Simulation summary

crystal, symmetry, theory, energy of formation [eV per atom]
CuGaAl, F-43m, r²SCAN, -0.2
Co₃TiO₈, P6₃mc, r2SCAN+U, -1.4
KUCl₄, C2/c, r2SCAN+U, -2.2
Cs₃HgZn₂F₉, P3̄m1, r²SCAN, -2.6
FeRh₄ZnAl₂, P4/mmm, r²SCAN, -0.8
Y₃Rh₄In₇, C2/m, r²SCAN, -0.6
Sc₅Ni₉Si₇, P6̄, r²SCAN, -0.8
Sm₆IO₁₂, R3̄, r²SCAN, -3.1
LaZn₂GaAl, Imm2, r²SCAN, -0.5
YbTe₂, P4/nmm, r2SCAN+rVV10, -1.2
C₇H₁₅BrN₂O, P2₁, r2SCAN+rVV10, -0.2
BaHf2F10, C2/c, r²SCAN, -4.1
Li₃Ac₂InPb₄, P4̄m2, r²SCAN, -0.6
C₄H₁₀BaN₈O₆, P1̄, r2SCAN+rVV10, -0.6
Cs3MnCl6, I4/mmm, r2SCAN+U+rVV10, -1.9
Sr₅Cr₃O₁₂Cl, P6₃, r2SCAN+U, -2.7
CaPtGaSn, Cmc2₁, r²SCAN, -0.8
La3CoSiS7, P63, r²SCAN, -1.9
Ba₂CeNpS₆, P2₁/c, r2SCAN+rVV10, -2.2
CsThSe₂Cl, P2₁/m, r2SCAN+rVV10, -2.1
ScFe₄Ga₄Al₄, I4/mmm, r²SCAN, -0.3
CaZnIn₅, P4/mmm, r²SCAN, -0.2
RhPt2Cu8, C2/m, r²SCAN, -0.1
Cu₂CoGaO₄, P3̄m1, r2SCAN+U, -1.3